Computed values

Within r2SCAN, Mg on Ti's site next to interstitial H in tetragonal SrTiO3 in I4/mcm (charge -1) (remark: such values missed their lab check, which had only other elements) is found to have an initial-state Sr 3d binding-energy shift from the perfect crystal (mean over 2 atoms 2.9 Å from the defect's centre) of 0.01 eV, an initial-state Ti 2p binding-energy shift from the perfect crystal (one atom 3.3 Å from the defect's centre) of -0.13 eV, an initial-state Ti 2p binding-energy shift from the perfect crystal (mean over 2 atoms 3.9 Å from the defect's centre) of -0.28 eV, an initial-state Sr 3d binding-energy shift from the perfect crystal (mean over 2 atoms 4.1 Å from the defect's centre) of 0.04 eV and an initial-state Ti 2p binding-energy shift from the perfect crystal (one atom 4.3 Å from the defect's centre) of -0.27 eV.